Simulation summary

## hafnium tungstate (P-3m1), isolated sheet, 1L
HSE06+D3 results
theoretical band gap: 5.38 eV

## tantalum arsenide (P6$_3$/mmc)
r2SCAN+SOC results
theoretical band gap: 0.00 eV

## titanium molybdenum germanide Ti$_2$MoGe$_2$ (P4/mbm), (101) surface, 12.3-Å-thick slab
HSE12 results
theoretical band gap: 0.00 eV

## V$_3$SiC (Pnma), (001) surface, 22.2-Å-thick slab
HSE06 results
theoretical band gap: 0.00 eV

## RuAl12 (Im-3), (001) surface, 3.7 Å film
HSE06 results
theoretical band gap: 0.00 eV

## SrMgH4 (Cmc21), (010) surface, 19.9 Å film
sX-LDA results
theoretical band gap: 3.24 eV

## V$_3$Ag$_2$S$_6$Se (P-62m)
PBEsol+DMFT results
theoretical band gap: 0.00 eV

## Al2PSb (Fdd2)
rSCAN results
theoretical band gap: 1.48 eV